DFT results

| crystal | space group | case | functional | remark | ⁴³Ca hyperfine tensor eigenvalue of smallest absolute value [MHz] | intermediate-magnitude principal value of the ⁴³Ca hyperfine tensor [MHz] | largest-magnitude principal value of the ⁴³Ca hyperfine tensor [MHz] |
|---|---|---|---|---|---|---|---|
| wurtzite AlN | P63mc | Ca on Al's site next to Zr on Al's site, charge +1, spin 1/2, about C1 symmetry, nucleus: Ca with 5 N at 2.16 to 2.76 Å, part of the defect, 2.19 Å from the atom with the most spin | DFT-HSE06 | the isotropic part lacks core polarization | -9.21 | -9.39 | -36.0 |
| monoclinic HfO₂ | P2₁/c, no. 14 | pair made of Cu in an interstitial position and Hf-site Ca, charge 0, spin 1/2, about C1 symmetry, nucleus: Ca with 7 O at 2.19 to 2.40 Å and 1 Cu at 2.52 Å, part of the defect, 2.52 Å from the atom with the most spin | DFT-HSE06 | the isotropic part lacks core polarization | 1.34 | 1.63 | 1.67 |